When the gas-phase ion-pair formation e⁻ + Te(SH) → Te⁺ + SH⁻ + e⁻ is calculated with ωB97M-V//ωB97X-D3(BJ) (remark: not checked against measurements), the thermochemical threshold at 0 K is 8.99 eV.

We ran r2SCAN+rVV10 on the band of the symmetric Si-Cl stretch of Cl bonded to Si (one mode per cell) at the reacting site after the step SiH2Cl2(g) → SiHCl2* + H* (at two bonded surface atoms (bare Ge and bare Ge)) on otherwise H-passivated (110) surface of Si (supercell cross-section 1.3 nm²) (remark: the product may have lower forms) and found that its average length of the bonds undergoing the stretching vibration is 2.055 Å, its Cartesian force constant of the bonded pair projected onto the bond axis is 14.4 eV/Å² and its band composition (share of the assigned motion) is 75 %.

When a single Cu adatom on W(110) with 0.25 ML Bi substituted into the top layer is calculated with transition-state theory on RPBE with r2SCAN+rVV10's prefactor (remark: not checked against measurements; the adatom is metastable, as it's lower once it enters or rearranges the surface; the added element's arrangement is assumed), the rate constant k$_{hop}$(25 °C) per path, easiest direction is 10 s⁻¹, the rate constant k$_{hop}$(100 °C) per path, easiest direction is 2400 s⁻¹, the rate constant k$_{hop}$(250 °C) per path, easiest direction is 1.2e+06 s⁻¹ and the rate constant k$_{hop}$(400 °C) per path, easiest direction is 3.9e+07 s⁻¹.

We ran ωB97X-D3(BJ) on gaseous Ni(MeCp)(allyl)⁻ (doublet, anion of: (allyl)(methylcyclopentadienyl)nickel) and found that its net atomic charge of nickel in the Hirshfeld scheme is 0.09 e, its Hirshfeld partial charge of the methylcyclopentadienyl (MeCp) ligand is -0.56 e, its Hirshfeld charge of the allyl group is -0.52 e, its integrated spin density on the Ni atom (Hirshfeld partitioning) is 0.80, its Hirshfeld spin population (N$_α$ − N$_β$) of the CpMe moiety is 0.09 and its Hirshfeld spin population on the allyl ligand is 0.11.

We ran GGA-PBEsol on Nb-substituted BaTiO$_3$ perovskite (2 Nb replacing Ti, 1 Ba vacancy, 8-f.u. cell) (lowest-energy configuration found, relaxed to zero stress, space group Cm) (remark: not checked against measurements) and found that its calculated VBM–CBM gap is 1.83 eV.

When loss of one H atom from adsorbed CH$_3$C(CH)CH$_2$ to the surface, forming CH$_3$C(C)CH$_2$* and H*, on Al-terminated RuAl(100) is calculated with optB88-vdW//rev-vdW-DF2 (remark: the same calculation in rev-vdW-DF2 missed its lab check), the forward activation barrier from the adsorbed reactant is 1.11 eV.

When a nitrogen–vacancy defect pair (N$_{\mathrm{O}}$–V$_{\mathrm{Sc}}$) in cubic O$_3$Sc$_2$ (Ia-3, No. 206) (charge +2, C1 symmetry, local vibrational mode: the 2nd highest of 3, an asymmetric O-N-O stretch) is calculated with HSE06 at r2SCAN's lattice (remark: its lab check passed, but had no case like this), the harmonic vibrational wavenumber is 1339 cm-1.

We ran r2SCAN+rVV10 on Nb (single atom) / free-standing pristine 1L 1H-MoTe$_2$ (adsorption site, 63-atom periodic sheet) and found that its top filled electronic level, measured from the vacuum level on the side where the atom sits is -4.08 eV and its E$_{LUMO}$ − E$_{vac}$ (atom side) is -3.59 eV.

We ran GGA-PBEsol on polar orthorhombic (Pca21) ZrO$_2$ with Si on 6.25% of the cation sites and Ce on 6.25% of the cation sites (σ = 0, single SQS configuration, Zr$_{28}$Si$_2$Ce$_2$O$_{64}$) and found that its average clamped static dielectric constant is 29.8, its clamped static relative permittivity along a (long axis) is 25.1, its constant-strain static dielectric constant, b-axis component is 32.5 and its clamped static relative permittivity along the polar axis c is 31.7.

We ran r²SCAN on an In atom (with a share of the trapped electrons; neighbours O at 2.11, 2.11, 2.14 and 2.33 Å; nearest metal In at 3.01 Å; 2.08 Å from the defect) at an O vacancy (charge 0; the missing O was bonded to 4 In; nearest metals In at 1.9 Å, In at 2.1 Å, In at 2.3 Å, In at 2.3 Å and In at 3.4 Å) in a-InGaZnO (In:Ga:Zn = 10:1:1) (remark: a learned potential made the glass) and found that its excess s-electron population in the atomic sphere over that of the same atom in the absence of the defect is 0.06.

When polar orthorhombic Pca2₁ HfO$_2$ with an O vacancy at the 180° domain wall on (010) (with the tetragonal pattern kept and the polar layers in register, at -1% biaxial strain across the polar axis, charge +2, defect at (0.25, 0.75, 0.25) of the non-polar parent's cell, 3-fold O site, one defect per 53 Å² of wall) is calculated with r2SCAN on r2SCAN+rVV10 geometries (remark: not checked against measurements; uncorrected for its images' field, which can attract the wall), the defect energy offset between the two domains, magnitude is 0.021 eV.

We ran r²SCAN on a freestanding (110) thin film (t = 1.03 nm) of AlPt (P2$_1$3, No. 198) (18 atomic planes, both surfaces ending in Al 0.65 Å above the adjacent Al/Pt plane as cut, [001] transport direction, at 300 K) (remark: not checked against measurements) and found that its Sharvin conductance per unit width with E$_F$ shifted by -0.2 eV is 5.64 G₀/nm, its Sharvin conductance per unit width with E$_F$ shifted by -0.1 eV is 5.28 G₀/nm, its Sharvin conductance per unit width with E$_F$ shifted by +0.1 eV is 4.89 G₀/nm and its Sharvin conductance per unit width with E$_F$ shifted by +0.2 eV is 4.87 G₀/nm.

When an O atom (bonded to 1 In and 2 Ga; to 1 In, 2 Ga and 1 Zn without the defect; 2.85 Å from the defect) at an O vacancy (charge +2; the missing O was bonded to 2 In and 2 Ga; nearest metals In at 2.3 Å, Ga at 2.5 Å, In at 2.6 Å, Ga at 3.0 Å and Ga at 3.3 Å) in reduced-density amorphous InGaZnO$_4$ (ρ = 5.53 g cm⁻³) is calculated with LAK on r2SCAN geometries (remark: such values missed their lab check; a learned potential made the glass), the electric quadrupole coupling constant C_Q of the O-17 nucleus is 5.10 MHz.

We ran transition-state theory on ωB97M-V//r2SCAN+rVV10 on bis(tert-butylimido)bis(dimethylamido)molybdenum adsorbed on a full inhibitor layer of acetic acid (bound by AcOH + OH* → C2H3O2* + H2O; 3.4 per nm²) on amorphous SiO$_2$ with 4.1 OH/nm² (1.45 nm² supercell, gas pressure 10 Pa) (remark: not checked against measurements; one patch of a glass that a learned potential made; the slab has a lower form; with estimated vibrations) and found that its log10 θ$_{eq}$ of the intact molecule at 250 °C, neglecting reactions is -7.3.

When the gas-phase dissociation AlH3(py) → AlH2(py) + H (py: pyridine) is calculated with CCSD(T)//ωB97X-D3(BJ) (remark: not checked against measurements), the D_0 is 3.42 eV.

We ran a collision-limit estimate on ωB97M-V//PBE0-D3(BJ) on the gas-phase reaction SBr → S + Br (remark: not checked against measurements) and found that its log10 of the upper-bound first-order rate constant (s⁻¹) in the high-pressure limit at 200 °C is -11.6, its log10 of the upper-bound first-order rate constant (s⁻¹) in the high-pressure limit at 300 °C is -7.0 and its log10 of the upper-bound first-order rate constant (s⁻¹) in the high-pressure limit at 400 °C is -3.7.

We ran LAK on r2SCAN geometries on a Zn atom (bonded to 5 O; 3.84 Å from the defect) at an O vacancy holding one H (charge +1; as H on metal; the missing O was bonded to 1 In, 1 Ga and 1 Zn; nearest metals Ga at 1.8 Å, Zn at 1.9 Å, In at 2.2 Å, In at 3.5 Å and Ga at 3.5 Å) in a-InGaZnO (In:Ga:Zn = 2:1:2) (remark: such values missed their lab check; a learned potential made the glass) and found that its ⁶⁷Zn NQCC (C_Q) is 6.5 MHz.

We ran r2SCAN-D4//PBE0-D3(BJ) on the gas-phase reaction Si(OMe)3(OSiH3) → Si(OMe)2(OSiH3) + OMe (remark: not checked against measurements) and found that its BDE_298 is 481.4 kJ/mol.

When gaseous Zr(NEt2)2⁻ (anion of: bis(diethylamido)zirconium) is calculated with ωB97M-V//ωB97X-D3(BJ), the spin multiplicity of the ground state is 2.

We ran binary-encounter-Bethe (BEB) theory on Hartree-Fock orbitals with an ωB97M-V threshold on gaseous Si(iBu)Cl3 (name: trichloro(isobutyl)silane) (remark: not checked against measurements) and found that its total electron-impact ionization cross section at 12 eV is 0.130 Å², its total electron-impact ionization cross section at 15 eV is 1.71 Å², its total electron-impact ionization cross section at 20 eV is 6.72 Å², its total electron-impact ionization cross section at 30 eV is 14.1 Å², its total electron-impact ionization cross section at 50 eV is 20.3 Å² and its total electron-impact ionization cross section at 70 eV is 21.6 Å².

When CsCl-type AuMg (DFT-r2SCAN optimised crystal structure) is calculated with r²SCAN, the mean Fermi velocity v$_F$ is 14.5 ×10⁵ m/s.

When a boron interstitial defect in NbSi$_2$ (P6$_2$22, No. 180) is calculated with RPBE (remark: not checked against measurements), the formation energy relative to the most stable B site in the extreme Nb-rich limit, where a native defect has zero formation energy is 0.57 eV, the formation energy relative to the most stable B site in the extreme Si-rich limit, where a native defect has zero formation energy is 0.00 eV and the defect formation energy relative to the lowest-energy B site, with chemical potentials halfway between their extremes is 0.00 eV.

When antipolar orthorhombic (Pbca) ZrO2 with Ti on 37.5% of the cation sites (stress-free, one quasi-random Zr20Ti12O64 cell) is calculated with GGA-PBEsol (remark: not checked against measurements), the ΔE relative to the monoclinic phase is 78.7 meV per formula unit.

When the gas-phase dissociative ionization e⁻ + SiCl3(OiPr) → SiCl2(OiPr)⁺ + Cl + 2 e⁻ is calculated with B2GP-PLYP-D3(BJ)//ωB97X-D3(BJ) (remark: not checked against measurements), the thermochemical threshold at 0 K is 11.75 eV.